Simulation summary

Compound & Theory & Remark & Result \\
\hline
melt-quenched amorphous 33.3Al₂O₃-66.7SiO₂ (mol%) & r2SCAN+rVV10 & a learned potential made the glass & harmonic specific heat at 500 K 0.991 J/g·K; harmonic specific heat at 600 K 1.05 J/g·K \\
amorphous C57H43 at 1.825 g/cm³ & r2SCAN+rVV10 & a learned potential made the glass & harmonic specific heat at 100 K 0.236 J/g·K; harmonic specific heat at 150 K 0.424 J/g·K; harmonic specific heat at 200 K 0.616 J/g·K; harmonic specific heat at 250 K 0.814 J/g·K; harmonic specific heat at 300 K 1.01 J/g·K; harmonic specific heat at 400 K 1.39 J/g·K \\
amorphous Si70Ca24B6 oxynitride with 68% N & r2SCAN+rVV10 & a learned potential made the glass & harmonic specific heat at 100 K 0.223 J/g·K; harmonic specific heat at 150 K 0.373 J/g·K; harmonic specific heat at 200 K 0.503 J/g·K; harmonic specific heat at 250 K 0.613 J/g·K; harmonic specific heat at 300 K 0.705 J/g·K; harmonic specific heat at 400 K 0.841 J/g·K \\
amorphous Ga87Sn13 oxide & r2SCAN+rVV10 & a learned potential made the glass & harmonic specific heat at 100 K 0.190 J/g·K; harmonic specific heat at 150 K 0.288 J/g·K; harmonic specific heat at 200 K 0.365 J/g·K; harmonic specific heat at 250 K 0.424 J/g·K; harmonic specific heat at 300 K 0.468 J/g·K; harmonic specific heat at 400 K 0.526 J/g·K \\
a-Co₆₁P₂₁Ta₁₈ & r²SCAN & a learned potential made the glass & harmonic specific heat at 100 K 0.171 J/g·K; harmonic specific heat at 150 K 0.234 J/g·K; harmonic specific heat at 200 K 0.268 J/g·K; harmonic specific heat at 250 K 0.288 J/g·K; harmonic specific heat at 300 K 0.300 J/g·K; harmonic specific heat at 400 K 0.313 J/g·K \\
melt-quenched amorphous Ge₄₅Ga₁₆Se₃₉ & r2SCAN+rVV10 & a learned potential made the glass & harmonic specific heat at 500 K 0.327 J/g·K; harmonic specific heat at 600 K 0.329 J/g·K \\
amorphous Si51H49 at 1.760 g/cm³ & r2SCAN+rVV10 & a learned potential made the glass & harmonic specific heat at 100 K 0.364 J/g·K; harmonic specific heat at 150 K 0.554 J/g·K; harmonic specific heat at 200 K 0.726 J/g·K; harmonic specific heat at 250 K 0.865 J/g·K; harmonic specific heat at 300 K 0.975 J/g·K; harmonic specific heat at 400 K 1.13 J/g·K \\
amorphous Ge33Si8S30Se29 & r2SCAN+rVV10 & a learned potential made the glass & harmonic specific heat at 500 K 0.409 J/g·K; harmonic specific heat at 600 K 0.414 J/g·K \\